Calculated properties

Calculations on Zr2PdSi2 (space group C2/m) with DFT (r2SCAN) yield an average Bader volume of Zr of 15.1 Å3, an average Bader volume of Pd of 18.9 Å3 and an average Bader volume of Si of 18.2 Å3.